formula, space group, theory, result
CuZn7Al7SnP8S8, R3m, r2SCANh, formation energy -0.82 eV per atom
paramelaconite (Cu4O3), -, r2SCAN+U+rVV10, K_0 142 GPa
PdCu2Zn5, I4/mmm, r²SCAN, K_0 133 GPa
Mo2GeC, P63/mmc, r²SCAN, net magnetization 0.00 Bohr magnetons per atom